First-principles data

r2SCAN run on sinoite (Si2N2O), Sb_Si center, net spin moment: 0 μB for charge -1, 1 μB for charge -2 (remark: one charge is never the lowest (negative U); the same atoms are lower as another defect; such values missed their lab check) finished: emission linewidth at 0 K for hole capture by the -2 charge state = 0.55 eV
DD-r2SCAN run on bixbyite In2O3 (space group Ia-3), Te on O's site, net spin 1 μB at charge +3 and 0 μB at charge +2, in a metastable form at charge +2 (remark: it has rearranged away from the named sites; one charge is never the lowest (negative U); the host also self-traps holes; such values missed their lab check) finished: emission linewidth at 0 K for hole capture by the +2 charge state = 0.40 eV
HSE06 run on 4H-SiC (space group P63mc), As_Si–Cl_C center, on the hexagonal C and hexagonal Si sites, net moment 0 μB at charge 0 and 1 μB at charge -1 (remark: depends on the cell's size; such values missed their lab check) finished: emission linewidth at 0 K for hole capture by the -1 charge state = 0.42 eV
DD-r2SCAN run on α-Al2O3, Mo_i center, net spin moment: 2 μB for charge +2, 1 μB for charge +1 (remark: such values missed their lab check) finished: FWHM at 0 K of the luminescence from electron capture by a centre of charge +2 = 0.76 eV, emission linewidth at 0 K for hole capture by the +1 charge state = 0.76 eV
DD-r2SCAN run on rutile TiO2 (space group P42/mnm), Pd_Ti center, net spin moment: 0 μB for charge 0, 1 μB for charge -1 (remark: depends on the cell's size; the host also self-traps holes; such values missed their lab check) finished: emission linewidth at 0 K for hole capture by the -1 charge state = 0.57 eV
r2SCAN run on A-type La2O3, Co_La center, M_tot = 3 μ_B at q = -1, M_tot = 2 μ_B at q = -2, metastable state at q = -2 (remark: it has rearranged away from the named sites; one vibration describes it poorly; the host also self-traps holes; such values missed their lab check) finished: emission linewidth at 0 K for hole capture by the -2 charge state = 0.38 eV
DD-r2SCAN run on c-BN, V_N center, net spin moment: 0 μB for charge +1, 1 μB for charge 0 (remark: such values missed their lab check) finished: FWHM at 0 K of the luminescence from electron capture by a centre of charge +1 = 0.46 eV, emission linewidth at 0 K for hole capture by the 0 charge state = 0.78 eV
HSE06 run on monoclinic HfO2 (space group P21/c), Ba_Hf–V_O center, at the O site with 3 Hf neighbors (average distance 2.08 Å), spin moment 0 μB in the 0 charge state and 1 μB in the -1 charge state (remark: the host also self-traps holes; such values missed their lab check) finished: emission linewidth at 0 K for hole capture by the -1 charge state = 0.50 eV
DD-r2SCAN run on diamond (C), S_C center, net spin moment: 1 μB for charge +1, 0 μB for charge 0 (remark: such values missed their lab check) finished: emission linewidth at 0 K for hole capture by the 0 charge state = 0.38 eV
DD-r2SCAN run on wurtzite AlN, Al_i center, M_tot = 1 μ_B at q = 0, M_tot = 0 μ_B at q = -1, metastable state at q = -1 (remark: such values missed their lab check) finished: emission linewidth at 0 K for hole capture by the -1 charge state = 0.55 eV
DD-r2SCAN run on monoclinic ZrO2 (space group P21/c), interstitial N, net spin 1 μB at charge -2 and 0 μB at charge -3 (remark: one charge is never the lowest (negative U); such values missed their lab check) finished: FWHM at 0 K of the luminescence from electron capture by a centre of charge -2 = 0.49 eV
DD-r2SCAN run on α-quartz SiO2 (space group P3221), C_O–Cu_i center, M_tot = 1 μ_B at q = -2, M_tot = 0 μ_B at q = -3, metastable state at q = -3 (remark: one charge is never the lowest (negative U); an unsure charge correction; such values missed their lab check) finished: emission linewidth at 0 K for hole capture by the -3 charge state = 0.59 eV
HSE06 run on diamond cubic Si (space group Fd-3m), C_Si–C_Si center, net spin moment: 1 μB for charge -1, 0 μB for charge -2 (remark: the pair isn't bound at some charges; such values missed their lab check) finished: emission linewidth at 0 K for hole capture by the -2 charge state = 0.13 eV
HISS run on tetragonal SrTiO3 (space group I4/mcm), Co_Ti center, net spin moment: 2 μB for charge +1, 1 μB for charge 0 (remark: the same atoms are lower as another defect; the spin is unsure; depends on the cell's size; may include a distortion of the host itself; such values missed their lab check) finished: FWHM at 0 K of the luminescence from electron capture by a centre of charge +1 = 0.53 eV
DD-r2SCAN run on wurtzite ZnO (space group P63mc), N on O's site next to a vacancy of Zn, net spin 1 μB at charge 0 and 2 μB at charge -1, in a metastable form at charge 0 (remark: one charge is never the lowest (negative U); may be a broken-symmetry spin state; such values missed their lab check) finished: FWHM at 0 K of the luminescence from electron capture by a centre of charge 0 = 0.46 eV
DD-r2SCAN run on wurtzite GaN (space group P63mc), As on N's site next to interstitial N, net spin 0 μB at charge +1 and 1 μB at charge 0, in a metastable form at charge +1 (remark: the pair isn't bound at some charges; such values missed their lab check) finished: FWHM at 0 K of the luminescence from electron capture by a centre of charge +1 = 0.40 eV, emission linewidth at 0 K for hole capture by the 0 charge state = 0.38 eV